| crystal | case | method | remark | result |
|---|---|---|---|---|
| bare Si(100), with buckled dimers (p(2×2)) | O atom (bonded to C; 4.1 Å above the adsorbate-free surface's top heavy atom) of intact adsorbed Mo(CO)6, coverage 0.85 per nm² | r2SCAN ΔSCF on r2SCAN+rVV10 geometries | not checked against measurements; at best metastable, as a reacted form is lower | initial-state part of the O 1s shift (relative to O bonded to C in gaseous hexacarbonylmolybdenum) 0.66 eV |
| gaseous Cu(CO)3 | name: tricarbonylcopper | ωB97X-D3(BJ) | - | stockholder (Hirshfeld) charge on Cu 0.33 e; Hirshfeld charge per carbonyl ligand -0.11 e; Hirshfeld spin population on the Cu atom 0.23; Hirshfeld spin population on each CO ligand 0.26 |
| the gas-phase dissociation Fe(OH)(Me-amd)⁺ → Fe(Me-amd)⁺ + OH | Me-amd: N,N'-dimethylacetamidinato | ωB97M-V//ωB97X-D3(BJ) | not checked against measurements | ΔE_diss(0 K) 3.33 eV |
| antipolar orthorhombic (Pbca) ZrO2 with Ge on 3.12% of the cation sites | stress-free, one quasi-random Zr31GeO64 cell | HSE06 on r2SCAN+rVV10 geometries | not checked against measurements | E − E_Pca2_1 10.8 meV per formula unit |